Simulation summary

## NiFe<sub>2</sub>Ta (space group P4/mmm, tetragonal)
r²SCAN results
formation energy per atom: -0.03 eV/atom

## AlCuV<sub>2</sub> (space group P4/mmm, tetragonal)
r²SCAN results
formation energy per atom: -0.23 eV/atom